First-principles data

[r²SCAN] BiSc3Te2 (P6_3/mmc), (10-10) surface: surface energy = 0.7 J/m²
[r2SCAN+rVV10] In2Sn (C2/m), (20-1) surface: surface energy = 0.5 J/m²
[r2SCAN+rVV10] AgGaTeSe (I212121), (011) surface: surface energy = 0.4 J/m²
[r2SCAN+rVV10] InGa2Te3 (C2/m), (20-1) surface: surface energy = 0.1 J/m²
[r2SCAN+rVV10] CuPdSbS3 (P2_12_12_1), (100) surface: surface energy = 0.6 J/m²
[r2SCAN+rVV10] Na2CdS2 (Ibam), (141) surface: surface energy = 0.5 J/m²
[r²SCAN] Ca3Zn3Ga2 (Cmcm), (041) surface: surface energy = 0.8 J/m²
[r²SCAN] FeCoB (Fmmm), (103) surface: surface energy = 2.8 J/m²